First-principles data

Compound  Symmetry  Case  Functional  Remark  Result
Sc<sub>2</sub>Se<sub>3</sub>O<sub>10</sub>  P2<sub>1</sub>/c  chlorine substitutional on oxygen (Cl<sub>O</sub>), on the 4e position, fractional coordinates 0.23, 0.53, 0.48  r2SCAN with HSE06 band edges  -  (+/0) defect level above the top of the valence band 2.53 eV; (+/0) defect level below the bottom of the conduction band 3.13 eV; (0/-) defect level above the top of the valence band 3.42 eV; (0/-) defect level below the bottom of the conduction band 2.24 eV
alpha-B  R-3m  B vacancy, site 18h at 0.14 0.86 0.14  DD-RSH-CAM  -  (0/-) defect level above the top of the valence band 0.53 eV; (0/-) defect level below the bottom of the conduction band 1.61 eV; (-/2-) defect level above the top of the valence band 1.60 eV; (-/2-) defect level below the bottom of the conduction band 0.53 eV
calcium selenogallate (CaGa<sub>2</sub>Se<sub>4</sub>)  Fddd  gallium-on-calcium antisite defect (Ga<sub>Ca</sub>), crystallographic site 8a located at 0.12, 0.12, 0.12  DD-RSH-CAM  -  (+/0) defect level above the top of the valence band 1.27 eV; (+/0) defect level below the bottom of the conduction band 2.26 eV; (0/-) defect level above the top of the valence band 1.31 eV; (0/-) defect level below the bottom of the conduction band 2.23 eV
GaAgP<sub>2</sub>Se<sub>6</sub>  P-31c  chlorine substitutional on selenium (Cl<sub>Se</sub>)  r2SCAN+rVV10 with HSE06 band edges  further charges may be stable  (+/-) defect level above the top of the valence band 0.89 eV; (+/-) defect level below the bottom of the conduction band 0.47 eV
Sc2WO6  P42/mnm  interstitial Sc  DD-RSH-CAM  further charges may be stable  (3+/2+) defect level above the top of the valence band 3.45 eV; (3+/2+) defect level below the bottom of the conduction band 1.42 eV; (2+/+) defect level above the top of the valence band 4.07 eV; (2+/+) defect level below the bottom of the conduction band 0.80 eV
Ca2B6O11  P21/c  Ca vacancy, site 4e at 0.03 0.01 0.28  r2SCAN with HSE06 band edges  -  (-/2-) defect level above the top of the valence band 2.51 eV; (-/2-) defect level below the bottom of the conduction band 5.01 eV
K<sub>3</sub>BAs<sub>2</sub>  C2/c  carbon substitutional on arsenic (C<sub>As</sub>)  r2SCAN+rVV10 with HSE06 band edges  further charges may be stable  (0/-) defect level above the top of the valence band 1.35 eV; (0/-) defect level below the bottom of the conduction band 0.75 eV
VZn<sub>2</sub>BiO<sub>6</sub>  P-1  molybdenum substitutional on vanadium (Mo<sub>V</sub>)  HSE06  -  (+/0) defect level above the top of the valence band 3.35 eV; (+/0) defect level below the bottom of the conduction band 0.70 eV
CuAg<sub>2</sub>AsO<sub>4</sub>  P1  fluorine substitutional on oxygen (F<sub>O</sub>), crystallographic site 1a located at 0.09, 0.26, 0.26  r2SCAN with HSE06 band edges  -  (+/-) defect level above the top of the valence band 0.86 eV; (+/-) defect level below the bottom of the conduction band 0.24 eV
RbZn<sub>2</sub>BO<sub>3</sub>Cl<sub>2</sub>  R32  lithium substitutional on zinc (Li<sub>Zn</sub>)  DD-RSH-CAM  further charges may be stable  (0/-) defect level above the top of the valence band 3.01 eV; (0/-) defect level below the bottom of the conduction band 5.71 eV
WMoTe2Se2  P-6m2  N on Te's site  r2SCAN+rVV10 with HSE06 band edges  -  (0/-) defect level above the top of the valence band 0.53 eV; (0/-) defect level below the bottom of the conduction band 0.53 eV
InAsSe3  C2/m  Sn on As's site  HSE06  further charges may be stable  (+/-) defect level above the top of the valence band 0.55 eV; (+/-) defect level below the bottom of the conduction band 0.32 eV
AgCuCdSiS4  I-4  interstitial H  HSE06  -  (+/-) defect level above the top of the valence band 1.46 eV; (+/-) defect level below the bottom of the conduction band 0.65 eV
PdSeO3  P21/m  Pd vacancy  HSE06  -  (-/2-) defect level above the top of the valence band 0.83 eV; (-/2-) defect level below the bottom of the conduction band 2.01 eV
Zr3SiO8  I-42m  O vacancy, site 8i at 0.2 0.2 0.42  r2SCAN with HSE06 band edges  -  (2+/0) defect level above the top of the valence band 3.98 eV; (2+/0) defect level below the bottom of the conduction band 1.68 eV; (0/-) defect level above the top of the valence band 5.07 eV; (0/-) defect level below the bottom of the conduction band 0.59 eV; (-/2-) defect level above the top of the valence band 5.46 eV; (-/2-) defect level below the bottom of the conduction band 0.19 eV
AlGaBaTe<sub>4</sub>  P4/nbm  vacancy on the tellurium sublattice (V<sub>Te</sub>)  r2SCAN+rVV10 with HSE06 band edges  further charges may be stable  (2+/+) defect level above the top of the valence band 0.61 eV; (2+/+) defect level below the bottom of the conduction band 1.05 eV; (+/0) defect level above the top of the valence band 0.79 eV; (+/0) defect level below the bottom of the conduction band 0.87 eV